crystal & symmetry & functional & remark & energy of mixing from Rb2NaScF6 and Cs2NaScF6 in the Fm-3m structure [meV/atom] \\
\hline
cubic ScNaRbCsF6 & F-43m, #216 & DFT-r2SCAN & doubtful: it includes the strain energy of another functional's geometry & 3.988 \\